PtPd2Cu9 (#123), neutral V_Pt defect, 48-atom supercell by HSE12 -> average DOS within approximately ±0.4 eV of the Fermi level 0.222 states/eV per atom
Mg2CdZn3Te6 (#1), Au_Mg defect (site 2 of 2), site fraction 1/4 by vdW-DF3-opt1 (remark: doubtful: it includes the strain energy of another functional's geometry) -> energy of substitution 2.4 eV
Mg2CuInSe4 (#8), Sn_In defect, site fraction 1/6 by GGA-PBEsol (remark: doubtful) -> calculated largest energy gap near the Fermi level 0.414 eV
Zr2Ti2N3 (#12) by MACE-MPA-0 (machine-learned potential) -> ΔEf -1.6 eV/atom
V2RhC (#194), neutral Vac_Rh defect, 32-atom supercell by r²SCAN -> average DOS within approximately ±0.4 eV of the Fermi level 0.741 states/eV per atom
In5AlN5As (P3m1), Ge substituting for Al, 1 in 4 by r²SCAN (remark: doubtful: the moment doesn't fit the electron count, so bands are partly filled on this k-mesh) -> net spin magnetisation per cell 0.778 μB, largest on-site spin moment 0.137 μB
Ru2RhCo2Al5 (#1), Ni_Co defect (14-fold site), site fraction 1/6 by MACE-MPA-0 (machine-learned potential) -> energy of substitution -0.2 eV
In3Ga3P4Sb2 (#8) by MACE-MPA-0 (machine-learned potential) -> V/N 27 Å³/atom
Cd2TaNbO7 (Cm) by SevenNet-l3i5 (machine-learned potential) -> ΔEf -2.1 eV/atom
Hg5ZnS3Se3 (#156), Sb_Se defect (site 1 of 3), site fraction 1/9 by GAM -> energy of substitution 1.2 eV
(110)-oriented WCo3Al2 surface (#123), film 7.7 angstroms in thickness by HSE (remark: doubtful: it includes the strain energy of another functional's geometry) -> specific surface energy 2.9 J/m^2
Cd5Hg2ZnS8 (#1), neutral Cd_i defect, 32-atom supercell by HISS -> calculated largest energy gap near the Fermi level 1.265 eV, calculated HOMO-LUMO gap 1.265 eV
TiPtS3Te (#156) by HSE06+D3(BJ) -> average DOS within approximately ±0.4 eV of the Fermi level 0.256 states/eV per atom
UAu2Al2 (#67) by GGA-PBEsol (remark: not the ground state) -> net magnetization 0.5 μ_B/atom
SrB2MnO6 (R-3), neutral B vacancy, 40-atom cell by MS1 (remark: doubtful) -> net spin magnetisation per cell 9 μB, largest on-site spin moment 2.760 μB
HfPdZn4 (#191), Cd_Zn defect, site fraction 1/24 by r2SCAN+D3(BJ)+SOC -> average DOS within approximately ±0.4 eV of the Fermi level 0.317 states/eV per atom
(110)-oriented Sc5SiS4 surface (#87), film 17.5 angstroms in thickness by HSE -> average DOS within approximately ±0.2 eV of the Fermi level 0.359 states/eV per atom
In2CdGeSe4 (#121) by GGA-PBEsol -> ΔEf -0.3 eV/atom
Ba2AuZn3 (#69), Cd_Au defect, site fraction 1/4 by GGA-PBEsol -> energy of substitution 0.9 eV
CaMg2Cu4 (#140) by r²SCAN -> ΔEf -0.1 eV/atom
BaSn2F5I (#51) by r2SCAN+rVV10 -> calculated largest energy gap near the Fermi level 2.844 eV, calculated HOMO-LUMO gap 2.844 eV
In2Ga2AsSb3 (#6), P_Sb defect (site 3 of 3), site fraction 1/12 by r2SCAN+D3(BJ) -> calculated HOMO-LUMO gap 0.000 eV
Ta4CoSi (#124), neutral He_i defect, 24-atom supercell by r2SCAN+SOC -> average DOS within approximately ±0.4 eV of the Fermi level 0.636 states/eV per atom
Ta2CSb2 (#166), freestanding sheet, thickness of 2 layers by DFT-LDA -> average DOS within approximately ±0.2 eV of the Fermi level 0.421 states/eV per atom